Calculated properties

Calculations on ZrCoIrIn in F-43m with r2SCAN yield an elastic stiffness C11 of 241 GPa, an elastic stiffness C12 of 141 GPa and an elastic stiffness C44 of 97.0 GPa.